Simulation summary

Task: estimate the DFT-r2SCAN result for Fe2CoRh (P4/mmm).
Answer: unscreened Drude plasma energy 6.19 eV, lowest principal unscreened plasma frequency 5.90 eV, total solar absorptance of an opaque surface 40 %, daylight transmittance of a 10 nm film 20 %, hyperbolic bandwidth 0.00 eV and avg. Im ε_inter for λ from 800 to 2500 nm 18

Task: estimate the r2SCAN+rVV10 result for KNa₂P (No. 59).
Answer: mean Bader atomic volume of potassium 26.1 Å³, mean Bader atomic volume of sodium 12.2 Å³ and mean Bader atomic volume of phosphorus 59.4 Å³

Q: What does DFT-r2SCAN give for Sc₃GeN (No. 63)?
A: The mean Bader atomic volume of scandium is 12.0 Å³, the mean Bader atomic volume of germanium is 31.2 Å³ and the mean Bader atomic volume of nitrogen is 15.0 Å³.

Q: What does DFT-r2SCAN give for YbPdZn (Pnma)?
A: The bulk modulus B is 84 GPa.

Task: estimate the DFT-r2SCAN result for NbPd6Cu5 (Cmmm).
Answer: ħω_p 4.02 eV, rms Fermi velocity ⟨v_F²⟩^(1/2) 5.06 ×10⁵ m/s, ρλ 17.0 ×10⁻¹⁶ Ω m², lowest Drude plasma frequency 3.09 eV, largest intraband plasma frequency 4.42 eV and ρ × λ (best axis) 14.5 ×10⁻¹⁶ Ω m²

Task: estimate the r2SCAN + SOC result for Na₂Al(OH)₄Cl (No. 129).
Answer: spin-splitting energy ΔE (VB) 0.00 meV, VB spin-splitting coefficient α 0.00 eV Å, magnitude of the conduction-band spin splitting 0.00 meV and conduction-band spin-splitting coefficient α 0.00 eV Å

Q: What does DFT-r2SCAN give for Sn₇Cl₂F₁₂ (No. 174)?
A: The nearest-neighbour Sn–F distance is 2.06 angstrom and the nearest-neighbour Sn–Cl distance is 3.16 angstrom.

Q: What does r2SCAN+rVV10 give for K₃NaU₂Te₆ (No. 12)?
A: The absolute value of the spin moment μS at the U site (SOC included) is 2.08 μB and the net spin magnetisation including spin-orbit coupling is 3.83 μB per formula unit.